DFT results

scheelite-type PbWO4 [I41/a] | r2SCAN | electrons per atom (filled shells, O 2p) 4.8 | band centre from the valence band top (filled shells, O 2p) -2.70 eV
V2MnRh [P4/mmm] | r2SCAN | electrons per atom (filled shells, V 3d) 3.8 | band centre from the Fermi level (filled shells, V 3d) -2.24 eV | electrons per atom (filled shells, Mn 3d) 5.8 | band centre from the Fermi level (filled shells, Mn 3d) -2.68 eV | electrons per atom (filled shells, Rh 4d) 8.3 | band centre from the Fermi level (filled shells, Rh 4d) -3.51 eV